Simulation summary

DFT-HSE06 gives the Ru(Co) defect (4-fold site) in Co₂YP₂ (P4/nmm, No. 129) (1 out of 16) (remark: doubtful: it includes the strain energy of another functional's geometry) a substitutional energy of -1.30 eV. DFT-HSE06 gives the Sn(As) defect (site 2 of 2) in Sc₈As₃Se₄ (C2/m, No. 12) (1 out of 6) (remark: doubtful: it includes the strain energy of another functional's geometry) a substitutional energy of 2.30 eV. optB88-vdW gives the Zn(Al) defect in AlTiN₂ (I4̄2d, No. 122) (1 out of 8) (remark: doubtful: it includes the strain energy of another functional's geometry) a substitutional energy of 1.69 eV. DFT-HSE06 gives the B(N) defect in Nb₂CN (Cmc2₁, No. 36) (1 out of 8) a substitutional energy of 3.66 eV. DFT-HSE06 gives Tl substituting for Rb in RbCu2I3 (Pnma) (1 in 8) (remark: doubtful: it includes the strain energy of another functional's geometry) a substitutional energy of 1.90 eV. MACE-MPA-0 (machine-learned potential) gives the Pb(Cu) defect (6-fold site) in Cu₄CaP₂ (R3̄m, No. 166) (1 out of 16) a substitutional energy of 2.59 eV. DFT-HSE06 predicts that the Si(As) defect (9-fold site) in Ru₆YAs₄ (P6̄m2, No. 187) (1 out of 12) has a substitutional energy of -0.77 eV. DFT (LDA) predicts that the Ag(Cu) defect in Cu₂ScYO₄ (P3̄m1, No. 164) (1 out of 8) (remark: doubtful: it includes the strain energy of another functional's geometry) has a substitutional energy of 0.39 eV. DFT-PBEsol gives the Pb(Mg) defect in Mg₄As₃ (I4̄3d, No. 220) (1 out of 16) a substitutional energy of 1.25 eV. DFT-PBEsol gives the La(Ba) defect in SnCuBa (P4/nmm, No. 129) (1 out of 8) a substitutional energy of -0.39 eV. PET-OMat-S (machine-learned potential) gives the Ge(Sn) defect in SnZnCs₂Te₄ (I4̄2m, No. 121) (1 out of 4) a substitutional energy of 0.44 eV. vdW-DF2 predicts that the Mn(Sb) defect (site 1 of 3) in SbTe (P3̄m1, No. 164) (1 out of 18) (remark: doubtful: it includes the strain energy of another functional's geometry) has a substitutional energy of 0.25 eV. PET-MAD-S 1.6 (machine-learned potential) predicts that Zn substituting for Si (next to 5 Ir and 4 Ta) in TaIrSi (P21/m) (1 in 12) has a substitutional energy of 1.67 eV. DFT-HSE06 gives Te substituting for S (site 1 of 3) in Cd2Zn4S3Se3 (P3m1) (1 in 12) a substitutional energy of 0.59 eV. r2SCAN+D3(BJ)-ATM predicts that the Au(B) defect in AgBC₄N₄ (P4̄3m, No. 215) (1 out of 4) (remark: doubtful: it includes the strain energy of another functional's geometry) has a substitutional energy of 3.34 eV. BEEF-vdW gives V substituting for Zn in ZnMoO4 (P2/c) (1 in 4) (remark: doubtful: it includes the strain energy of another functional's geometry) a substitutional energy of -1.40 eV. MACE-MPA-0 (machine-learned potential) predicts that the Nb(Ti) defect (3-fold site) in α-Ti₃C₂Si (1 out of 24) has a substitutional energy of 0.29 eV. SevenNet-0 (machine-learned potential) predicts that the Pb(Ga) defect in GaNiV (P6̄m2, No. 187) (1 out of 12) has a substitutional energy of 2.20 eV. DFT (LDA) gives S substituting for Cl in Hg3As2Cl2 (P-1) (1 in 10) (remark: doubtful: it includes the strain energy of another functional's geometry) a substitutional energy of 1.09 eV. GAM predicts that the Ru(In) defect (next to 4 P) in Al₃In₃P₅Sb (Pm, No. 6) (1 out of 6) (remark: doubtful: it includes the strain energy of another functional's geometry) has a substitutional energy of 1.62 eV. DFT-r2SCAN predicts that the Cl(S) defect (4-fold site) in VCu₃Ba₂S₆ (C2/c, No. 15) (1 out of 12) has a substitutional energy of 0.18 eV. r2SCAN-L predicts that the Ru(Ag) defect in alpha′-InAg₃ (1 out of 24) (remark: doubtful) has a substitutional energy of 0.90 eV. DFT-HSE06 gives the Zn(Mg) defect in MgLi₂Cl₄ (Cmmm, No. 65) (1 out of 4) (remark: doubtful: it includes the strain energy of another functional's geometry) a substitutional energy of 2.30 eV. PET-MAD-S 1.6 (machine-learned potential) predicts that Zn substituting for Mg in MgPb2SnS4 (P-1) (1 in 4) (remark: doubtful: the cells may differ in a second way, such as a distortion that only some of them made, so their differences needn't come from the stated change) has a substitutional energy of 1.71 eV.